DFT results

compound  symmetry  case  method  result
SrTa₂S₆  P3̄1m, #162  spin-paired calculation  r²SCAN  volume 25 Å³/atom
InTaF₈  P2₁/c, #14  -  r2SCAN+rVV10  net magnetic moment μ 0.0 μB/atom